Computed values

formula  space group  case  theory  remark  result
Ag2AlBO4  I-4  (123) surface, ending in O over Ag (out of AgO) and Ag, from the bulk band edges  HSE06  -  conduction band minimum below the vacuum level 3.43 eV
Pb2(SO4)F2  C2/c  Cl on O's site, site 8f at 0.09 0.36 0.29, in the growth that favours it most  r²SCAN with HSE06 band edges  further charges may be stable  defect formation energy E^f for a mid-gap Fermi level 1.83 eV
Bi0.5Sb0.5O2  C2/c  random alloy  r2SCAN  -  E_mix 2.6 meV per atom; mixing enthalpy interaction parameter 0.031 eV per shared site; ρ 8.02 g/cm³; unit-cell volume increase over the Vegard value 0.4 %
Sr2MgBiSb  No. 36  (130)-oriented surface, Sr-terminated, with Mg beneath, from the bulk band edges  r²SCAN+rVV10  -  conduction band minimum below the vacuum level 2.17 eV